{"formula": "Ga dangling bond (backed by two As and one O) with added O near the interface of Al2O3 on cation-terminated In0.5Ga0.5As(001)", "case": "depth 0.4 Å in In0.5Ga0.5As from interface 1, upper cation-terminated In0.5Ga0.5As(001)/Al2O3 interface", "xc": "TASK", "remark": "one site in one model; shallow levels aren't counted; a lower structure may be missing; the passivant also bonds to other atoms; includes a wider rearrangement of the stack", "thermodynamically stable charge state for all Fermi levels in the In0.5Ga0.5As gap [e]": -1}